Simulation summary

sodium thorium arsenide Na2ThAs2 (P-3m1, no. 164), (10-11)-oriented surface, thickness t = 10.3 Å
functional: PBEsol
WF: 4.43 eV

YCuPb (P63mc), (10-10) surface, 11.8 Å film
functional: PBEsol
WF: 4.46 eV

La-Co-Ga compound LaCo2Ga5 (Immm, no. 71), (010)-oriented surface, thickness t = 10.2 Å
functional: LDA
WF: 4.22 eV

CrMnSe4, neutral Mn vacancy in a sheet, 36-atom cell
functional: GAM
WF: 5.43 eV

ScGeO, (100) film, about 7 Å thick (on the ordered crystal's own axes), with La for the outermost Sc
functional: HSE06
remark: doubtful
WF: 2.32 eV

tantalum carbide Ta2C (P-31m, no. 162), (10-10)-oriented surface, thickness t = 17.1 Å
functional: PBEsol
WF: 3.56 eV

vanadium tungsten silicide VW4Si3 (I4/mcm, no. 140), (101)-oriented surface, thickness t = 10.7 Å
functional: HSE06
WF: 4.50 eV

Hf-Ti-Al compound Hf2TiAl3 (P63/mmc, no. 194), (10-10)-oriented surface, thickness t = 13.9 Å
functional: HLE17
WF: 4.48 eV

Be-Hf compound Be2Hf (P6/mmm, no. 191), (11-20)-oriented surface, thickness t = 15.1 Å
functional: r2SCAN
WF: 4.27 eV

BiO2 (C2/c), (110) surface, 5.9 Å film
functional: r2SCAN+D3(BJ)
WF: 5.62 eV

CrPt5 (Cmmm), (010) surface, 11.7 Å film
functional: PBEsol
WF: 5.46 eV

titanium vanadium oxide TiVO4 (C2221, no. 20), (110)-oriented surface, thickness t = 9.2 Å
functional: PBEsol
WF: 5.14 eV

V3B3C (Cmcm, no. 63), (001)-oriented surface, thickness t = 5.9 Å
functional: PBEsol
WF: 4.67 eV

Ta-Fe-Pt compound TaFe2Pt (I-4m2, no. 119), (100)-oriented surface, thickness t = 7.4 Å
functional: r2SCAN
WF: 4.62 eV

Ni-Cu-Al compound Ni3CuAl2 (Cmmm, no. 65), (100)-oriented surface, thickness t = 3.5 Å
functional: HSE12s
remark: doubtful: the k-mesh, or the interpolation on it, may be too coarse
WF: 4.46 eV

Sb2SSeTe, Pb substituting for Sb (site 4 of 6) in a sheet, 1 of 18 replaced
functional: PBEsol
remark: doubtful
WF: 5.50 eV

Sc3Pt2 (P-3m1), (10-10) surface, 15.7 Å film
functional: HSE06
WF: 3.84 eV

Zr-Ag-Zn compound ZrAgZn2 (Fm-3m, no. 225), (110)-oriented surface, thickness t = 9.0 Å
functional: r2SCAN
WF: 4.32 eV

zirconium titanium nitride ZrTiN2 (P-3m1, no. 164), (10-10)-oriented surface, thickness t = 9.0 Å
functional: LDA
WF: 4.04 eV

Ca-Au-Ag-Al compound CaAu2AgAl2 (P-3m1, no. 164), (10-10)-oriented surface, thickness t = 7.7 Å
functional: HSE06
WF: 4.15 eV

Mo-Ni compound MoNi8 (I4/mmm, no. 139), (100)-oriented surface, thickness t = 11.2 Å
functional: HISS
remark: doubtful: the cells may be in different spin or electronic states, so their differences needn't come from the stated change
WF: 4.84 eV

La2AlSi (Amm2), (010) surface, 6.7 Å film
functional: r2SCAN+SOC
WF: 3.22 eV

Sc5GeTe5 (C2/m), (100) surface, 18.1 Å film
functional: PBEsol
WF: 4.04 eV

Pd-Ni compound PdNi5 (P-3m1, no. 164), (10-10)-oriented surface, thickness t = 6.6 Å
functional: r2SCAN
WF: 4.68 eV